Calculated properties

Formula & Space group & System & Theory & Valence band maximum below the vacuum level [eV] \\
\hline
monoclinic MgLa2TiO6 (magnesium lanthanum titanium oxide) & P21/c, no. 14 & (010) face, 5.7 Å slab & GGA-PBE & 5.13 \\